Simulation summary

- missing In atom near the HfO$_{2}$/InAs(001) interface, In-terminated on the InAs side, 6.7 Å into the InAs from interface 2, the lower cation-terminated (001) face of InAs against HfO2, at a site bonded to 4 As: hybrid DFT (HSE06) (remark: one site in one model; one charge is only metastable; the defect moves or rebonds away from this site; this method missed its lab check) ε(+2/+1) − E$_{VBM}$, a-HfO$_{2}$ 1.76 eV, CTL (+2/+1) depth below the a-HfO$_{2}$ CBM 3.79 eV, +1/0 CTL relative to the InAs VBM 0.82 eV, distance below the InAs CBM of the Fermi level at which charge states +1 and 0 have equal formation energy -0.58 eV, ε(+1/0) − E$_{VBM}$, a-HfO$_{2}$ 2.90 eV, CTL (+1/0) depth below the a-HfO$_{2}$ CBM 2.65 eV
- O vacancy near the amorphous HfO$_{2}$/amorphous Al$_{2}$O$_{3}$ interface, 0.9 Å into the amorphous HfO2 from interface 1: TASK (remark: one site in one model; a metastable level in HSE06; a nearby site is lower; a lower state of another sort isn't counted; the same calculation in HSE06 missed its lab check) ε(+1/0) − E$_{VBM}$, a-HfO$_{2}$ 2.75 eV